At the r²SCAN level, orthorhombic Mg2Sc3TiC2Sn2 [Fmmm, No. 69] shows an average distance from Ti to its 2 nearest neighbors of 2.122 Å.